DFT (r2SCAN) run on amorphous InGaZnO4, O atom (bonded to 2 Ga and 2 Zn; 3.86 Å from the defect) at an O vacancy holding one H (charge +1; as H on metal; the missing O was bonded to 1 In, 2 Ga and 1 Zn; nearest metals Ga at 1.8 Å, Zn at 2.1 Å, In at 2.3 Å, Ga at 2.3 Å and Ga at 3.4 Å) (remark: such values missed their lab check; a learned potential made the glass) finished: ¹⁷O QCC (C_Q) = -3.67 MHz, asymmetry parameter η of the electric field gradient tensor = 0.56
DFT (r2SCAN) run on amorphous In-Ga-O with In:Ga = 1:5, O atom (bonded to 1 In and 3 Ga; 2.52 Å from the defect) at an O vacancy (charge +2; the missing O was bonded to 2 In and 2 Ga; nearest metals Ga at 2.0 Å, In at 2.4 Å, In at 3.0 Å, Ga at 3.1 Å and In at 3.3 Å) (remark: such values missed their lab check; a learned potential made the glass; includes a lasting rearrangement of the glass) finished: ¹⁷O QCC (C_Q) = 4.41 MHz, asymmetry parameter η of the electric field gradient tensor = 0.53
HSE06 on r2SCAN geometries run on amorphous Ga-Zn-O with Ga:Zn = 2:1, O atom (neighbours Ga at 1.78 Å (which has 4 O), Zn at 1.91 Å (4 O), Zn at 1.93 Å (4 O); 2.27 Å from the defect) at an O vacancy holding one H (charge +1; as H on metal; the missing O was bonded to 2 Ga and 1 Zn; nearest metals Ga at 1.8 Å, Zn at 2.0 Å, Ga at 2.5 Å, Zn at 3.1 Å and Ga at 3.3 Å) (remark: such values missed their lab check; a learned potential made the glass) finished: ¹⁷O QCC (C_Q) = 5.14 MHz, asymmetry parameter η of the electric field gradient tensor = 0.53